LuScZnIn (I4/mmm, No. 139), +1.5% biaxial strain in the (110) plane by r2SCAN+SOC -> DOS near EF (about ±0.2 eV) 0.641 states/eV per atom, E(ε) − E(0) 2.631 meV atom⁻¹, mean in-plane stress (negative in compression) 1.316 GPa